As measured, unstrained ZrC (Fm-3m) has a zone-centre TO phonon of 13 THz (zone-centre optical mode, TO and LO not distinguished). HSE06 hybrid DFT predicts that rock-salt ZrC ([111] axis strained by +2%, remaining dimensions unchanged) (remark: without LO-TO splitting) has a top zone-centre optical mode of 406 1/cm. DFT (PBEsol) gives Hf4SrBa3O12 [Amm2] ((001) plane strained biaxially by +3.6%, remaining dimensions unchanged) (remark: without LO-TO splitting) a top zone-centre optical mode of 751 1/cm.